- gas-phase dissociation La(NH2)(OEt)2 → La(OEt)2 + NH2: ωB97M-V//ωB97X-D3(BJ) (remark: not checked against measurements) bond dissociation energy at 0 K 3.94 eV